{"formula": "lanthanum-doped P6₃mc ZnO with 1.39% substitution on the zinc sublattice (5.9×10²⁰ dopant atoms/cm³)", "case": "neutral dopants on a regular lattice, r2SCAN cell of the dopant-free crystal, SOC off", "xc": "r²SCAN", "remark": "not checked against measurements", "shift of the lowest VBM sublevel (doped − undoped) [eV]": -0.250, "spectral weight of the lowest sublevel of the split valence band edge [%]": 10, "doping shift ΔEv of the second-lowest-energy component of the split VB edge [eV]": 0.023, "second-lowest-sublevel spectral weight of the split valence band edge Ev [%]": 85}
{"formula": "perovskite-phase CaTiO3 with Zn occupying 1 of the Ti sites and La occupying 2 of the Ca sites in 8 formula units", "case": "lowest-energy config. found, stress σ = 0, s.g. P1", "xc": "r2SCAN+rVV10", "remark": "not checked against measurements", "avg. bond distance for Zn [Å]": 2.058, "minimum bond length around Zn [Å]": 2.030, "CN_eff(Zn)": 6, "largest Zn displacement magnitude u_max from ideal positions [Å]": 0.07, "largest O displacement magnitude u_max from ideal positions [Å]": 0.49}
{"formula": "near-interface V_O, amorphous HfO2 on 1L WS2", "case": "site with bonds to 4 Hf in the amorphous HfO2 layer, 4.3 Å from interface 2, EF at the top of the monolayer WS2 valence band, with respect to O2 molecules", "xc": "HSE06+D3(BJ)", "remark": "one site in one model; includes a wider rearrangement of the stack; not converged with the cell's size; a lower structure may be missing; not checked against measurements", "formation energy, charge state +2 [eV]": 0.20}
{"formula": "gaseous MoCp(OH)2", "case": "name: (cyclopentadienyl)dihydroxomolybdenum", "xc": "binary-encounter-Bethe (BEB) theory on G0W0 levels//ωB97X-D3(BJ)", "remark": "not checked against measurements; a ground state's spin is unsure", "total electron-impact ionization cross section at the peak [Å²]": 22.8, "electron energy at the ionization cross section maximum [eV]": 74}
{"formula": "added chlorine atom in amorphous TaC", "case": "in one cell, at the most stable site, with nearby atoms Ta 2.57, Ta 2.57, Ta 2.60, Ta 2.61, C 2.84, C 2.90 Å away, without zero-point energy", "xc": "RPBE on rescaled r2SCAN geometries", "remark": "not checked against measurements; the glass itself settled at a site, which makes this unsure; a most stable site has a host atom moved to another place, and a lower one may have been missed; a learned potential made the glass", "E_sol (most stable site, per atom, vs. Cl2 gas) [eV]": -0.09}
{"formula": "Cl elimination from adsorbed Al(CH3)2Cl to adsorbed Al(CH3)2 on Al-terminated Al3Ti(110) already carrying 10.0 Cl/nm²", "case": "lateral cell area: 1.4 nm²", "xc": "rev-vdW-DF2", "remark": "this method missed its lab check on clean surfaces' barriers; the surface itself rearranges; counts from the reactant's rearranged layer; may include a further rebuilding of the surface; the clean surface's value is doubtful", "transition-state destabilisation relative to the clean surface, both energies referenced to the gas (positive = less stable) [eV]": 3.54}
{"formula": "wurtzite GaN", "case": "complex of a Fe substitutional on Ga and interstitial N, total magnetic moment 3 μB for q = +1 and 4 μB for q = 0, metastable configuration at q = +1", "xc": "DD-r2SCAN", "remark": "may be a broken-symmetry spin state", "mass-weighted displacement ΔQ between charge states +1 and 0 [amu^½ Å]": 1.46, "largest atom displacement on changing charge state, +1/0 [Å]": 0.08}
{"formula": "2H-AlN", "case": "complex of a Mg substitutional on Al and a Zn substitutional on Al, charge -1, spin 1/2, about Cs symmetry, nucleus: N with 4 Al at 1.88 to 1.90 Å, 2.95 Å from the atom with the most spin, mean of 2 alike", "xc": "HSE06", "isotropic hyperfine parameter A_iso of ¹⁴N [MHz]": 1.75, "dipolar hyperfine coupling T of ¹⁴N (A∥ = A_iso + 2T) [MHz]": 1.54, "atomic spin population (Voronoi partitioning) [electrons]": 0.025, "s-projected spin magnetization within the atom's PAW sphere [electrons]": 0.001, "integrated p spin density inside the atomic PAW sphere [electrons]": 0.019}
{"formula": "dissociation of adsorbed SiCl2N(CH3)2 into adsorbed N(CH3)2 and SiCl2 on the Si-terminated Mo5Si3(110) surface", "xc": "RPBE//rev-vdW-DF2", "remark": "not checked against measurements", "energy of reaction with all species adsorbed separately [eV]": -0.60}
{"formula": "β-Si3N4(0001) with 6.0 NH2 and 6.0 NH per nm²", "case": "band of the antisymmetric C-H stretch of CH2 bonded to C and Si (one mode per cell) at the reacting site after the step N-H* + Si(nPr)(OMe)3 → N-Si(nPr)(OMe)2* + MeOH, 1.5 nm² cell", "xc": "r2SCAN+rVV10", "remark": "not checked against measurements; the product may have lower forms", "IR band intensity per simulation cell (electric field along the surface normal) [km/mol]": 6.4}
{"formula": "intergranular diffusion of C along the Σ5 (310)[001] symmetrical tilt boundary in fcc Ir", "xc": "PBEsol", "remark": "the same calculation in r2SCAN missed its lab check", "E(substitutional C) − E(most stable C state there) [eV]": 1.36, "E(C_i) − E(most stable C state there) [eV]": 0.00}
{"formula": "non-crystalline In-Zn oxide of metal composition In:Zn = 1:5", "case": "Zn atom (bonded to 4 O; 3.39 Å from the defect) at an O vacancy holding one H (charge +1; as H on metal; the missing O was bonded to 4 Zn; nearest metals Zn at 1.9 Å, Zn at 2.0 Å, Zn at 2.0 Å, Zn at 2.6 Å and In at 3.0 Å)", "xc": "r²SCAN", "remark": "such values missed their lab check; a learned potential made the glass", "⁶⁷Zn quadrupolar coupling constant C_Q [MHz]": 18.8, "ηQ": 0.16}
{"formula": "Ag_3 supported on the 0.5 ML (2×1) phase of O chemisorbed in the threefold hollows of W(110)", "case": "lowest-energy geometry found, no chemical reaction with the support", "xc": "PBEsol", "remark": "the same calculation in r2SCAN+rVV10 missed its lab check", "energy released per atom when isolated adatoms aggregate into the cluster (positive if exothermic) [eV]": 0.17, "single-atom removal energy, referenced to an isolated adatom on the surface [eV]": 0.27, "excess energy per atom relative to the bulk metal [eV]": 0.46, "binding energy per atom relative to free atoms (positive = bound) [eV]": 2.63}
{"formula": "Ge(100)-(2×1), with one H on each dimer atom, after replacing 6.3 H per nm² by F", "case": "reaction H(surface) + HF(g) → F(surface) + H2(g), 1.28 nm² cell", "xc": "RPA@PBEsol//r2SCAN+rVV10", "remark": "r2SCAN+rVV10 missed its lab check on metals", "avg. reaction energy, zero to current coverage [eV]": -0.21}
{"formula": "an SnS-type monolayer of PbGeSSe (Ge and Se above, Pb and S below)", "case": "uniform polarization reversal at fixed lattice", "xc": "LDA", "remark": "not checked against measurements", "ferroelectric switching barrier [meV per 4-atom cell]": 13.86}
{"formula": "Sr-doped antipolar orthorhombic Pbca Hf0.5Zr0.5O2 with 3.12% Sr on the cation sites and 1.56% charge-compensating O vacancies on the O sites", "case": "epitaxially strained to the (111) plane of the polar phase at -1% biaxial strain, in its own lowest-energy orientation, single Zr16Hf15SrO63 SQS", "xc": "HSE06 on r2SCAN+rVV10 geometries", "remark": "not checked against measurements", "highest occupied energy level vs. that of the ferroelectric Pca2_1 film, aligned on the anions [eV]": -0.12, "anion-aligned conduction band edge, with the polar Pca21 film's conduction band edge as zero [eV]": 0.32}
{"formula": "α-Ga2O3 (R-3c) with Sn on 3.12% of the Ga sites (1.3×10²¹ cm⁻³)", "case": "periodic array of neutral dopants, at the undoped r2SCAN lattice, no spin-orbit coupling", "xc": "r²SCAN", "remark": "the same calculation in HSE06 missed its lab check", "optical mass m_opt of the unperturbed host bands filled to the same electron concentration [m₀]": 0.438, "unscreened plasma energy of the undoped host in the rigid-band approximation at the same electron concentration [eV]": 2.02}
{"formula": "RuAl", "sg": "Pm-3m, No. 221", "case": "defect pair of interstitial oxygen and off-center fluorine substituting for ruthenium, CsCl-type, 108 sites, 2.50 Å separation, no host atom shared as a neighbour, F surrounded by 2 Al and 1 Ru, O by 2 Al and 1 Ru", "xc": "RPBE on rescaled r2SCAN geometries", "remark": "not checked against measurements; may include binding to the vacancy beside F", "binding energy Eb (positive values indicate an attractive interaction) [eV]": 1.192}
{"formula": "amorphous In-Ga-Zn-O (In:Ga:Zn = 2:3:1)", "case": "O atom (bonded to 1 In and 2 Ga; 3.38 Å from the defect) at interstitial H (charge +1; as a hydroxyl; nearest metals Ga at 2.3 Å, Ga at 2.6 Å, In at 2.6 Å, In at 3.0 Å and Ga at 3.0 Å)", "xc": "LAK on r2SCAN geometries", "remark": "such values missed their lab check; a learned potential made the glass", "electric quadrupole coupling constant C_Q of the O-17 nucleus [MHz]": 5.26}
{"formula": "Al2SbAs", "sg": "P-4m2, No. 115", "case": "K substitutional on Al, chemically ordered alloy, elemental reservoirs (Δμi = 0 for all species)", "xc": "HSE06", "remark": "not checked against measurements", "ΔHf (EF = E_VBM + Eg/2) [eV]": 3.06, "equilibrium charge state for a mid-gap Fermi level [e]": -1, "formation energy at the VBM for charge state +1 [eV]": 2.79, "formation energy at the VBM for charge state 0 [eV]": 3.17, "formation energy at the VBM for charge state -1 [eV]": 3.73, "formation energy at the VBM for charge state -2 [eV]": 4.61}
{"formula": "bare (010)-oriented β-Ga2O3 surface", "case": "surface Ga atom (bonded to 3 O, and to Cl of the adsorbate; level with the adsorbate-free surface's top heavy atom; one of 2 alike) beside intact adsorbed HfCl4, coverage = 0.73/nm2", "xc": "r2SCAN+rVV10", "remark": "the surface is metastable, as it has a lower form; at best metastable, as a reacted form is lower; a bond of the surface opens", "min. Ga-O bond distance [Å]": 1.82, "longest Ga-O bond distance [Å]": 1.88, "bond length between surface Ga and adsorbate Cl [Å]": 2.27}
{"formula": "the reaction Si3H8* → SiH3SiH2SiH2* + H* on Si-terminated tetragonal WSi2(112) precovered with 14.5 Si per nm²", "case": "1.24 nm² cell", "xc": "RPBE//rev-vdW-DF2", "remark": "the barrier may be far too high, as the path may not begin at the reactant's lowest pose; the search may have missed a lower arrangement of the layer", "energy of the activated complex relative to the reactant in the gas phase [eV]": 0.73, "transition-state destabilisation relative to the clean surface, both energies referenced to the gas (positive = less stable) [eV]": 0.03}
{"formula": "nitrogen on the oxygen site near the interface of a-Al2O3 on a-In3GaZn2O8", "case": "interface 1, depth 0.1 Å into a-In3GaZn2O8, CN(Al) = 1, CN(Ga) = 1, CN(In) = 1", "xc": "HISS", "remark": "one site in one model; shallow levels aren't counted; includes a wider rearrangement of the stack; a more oxidized form may be more stable; its depth differs with its charge", "stable charge state q at EF = EV (amorphous In3GaZn2O8) [e]": 5, "defect charge state with the Fermi level at the conduction band edge of amorphous In3GaZn2O8 [e]": -1}
{"formula": "amorphous InGaZnO4 of low density (5.53 g/cm³)", "case": "In atom (with a share of the trapped electrons; neighbours O at 2.09, 2.23, 2.31 and 2.42 Å; nearest metal Zn at 2.79 Å; 1.69 Å from the defect) at an O vacancy with one H 2.7 Å away (charge -1; as H on metal; the missing O was bonded to 2 In and 1 Zn; the metals nearest to the vacant site are Zn at 1.7 Å, In at 1.7 Å, In at 2.3 Å, Zn at 3.2 Å and In at 3.3 Å)", "xc": "HSE06 on r2SCAN geometries", "remark": "such values missed their lab check, which had only other elements; a learned potential made the glass; metals trap two of the electrons, and in HSE06 such forms are almost never as stable as charge +1", "¹¹⁵In quadrupole coupling C_Q (eQV_zz/h) [MHz]": -249, "ηQ": 0.58}